First-principles data

When a Rh-for-Zn substitution (Rh_Zn) in LiNbO3-type ZnTiO3 (1/8 substitution) is calculated with HSE (remark: doubtful: the run may have ended in a false, metastable or unconverged electronic or spin state), the ΔE_sub is 3.02 eV. When Rh substituting for Nb in fergusonite YNbO4 (C2/c) (1 in 4) is calculated with DD-r2SCANH, the theoretical HOMO-LUMO gap is 2.530 eV, the total spin magnetic moment of the cell is 2 μB and the largest local magnetic moment (spin contribution) is 0.970 μB. When an Au-for-Cu substitution (Au_Cu) (next to 6 Ag, 2 Cu and 4 Sn) in Ag2CuSn (Pm) (12.5% Au-doped) is calculated with GGA-PBEsol (remark: doubtful), the density of electronic states g(E) within roughly 0.4 eV on either side of the Fermi level is 0.286 states/eV per atom. We ran GGA-PBEsol on a LaPdGa4(110) slab (Cmcm) (d_slab = 12.5 Å) and found that its mean NN distance is 2.621 Å, its film thickness (nucleus to nucleus) is 11.30 Å and its shortest nearest-neighbor distance is 2.418 Å. We ran GGA-PBEsol on a Hg2Zn3Te5(010) slab (Cm) (d_slab = 6.6 Å) and found that its E_surf is 0.27 J m⁻². We ran r2SCAN+SOC on LuAg4 (C2/m) and found that its density of electronic states g(E) within roughly 0.4 eV on either side of the Fermi level is 0.288 states/eV per atom. When RhPd2In6 (P-3m1) is calculated with PET-MAD-S 1.6 (machine-learned potential), the single-crystal elastic constant C44 is 19.32 GPa, the Poisson's ratio (Voigt–Reuss–Hill average) is 0.399, the longitudinal sound velocity vl (polycrystalline) is 3.649 km/s, the transverse wave speed cT in a polycrystalline solid is 1.499 km/s and the Debye temperature from elastic constants is 181.2 K. We ran r²SCAN on Ru2O5 (C2/m) and found that its lattice parameter a is 9.424 Å, its unit-cell edge length b is 3.852 Å, its c-axis lattice parameter is 5.990 Å, its density is 5.322 g/cm^3, its mean NN distance is 1.880 Å and its lattice parameter β (conventional cell) is 125.9 °.